First-principles data

Calculations on Al_i migration in Mo2C in Pbcn (cell edges ordered a < c < b) with RPBE on r2SCAN geometries (remark: not checked against measurements) yield a migration barrier Em (∥ [001]) of 0.99 eV, a barrier to long-range 3D migration of 1.65 eV and a transition-state solution energy of Al, highest saddle, vs. elemental bulk Al of 5.44 eV.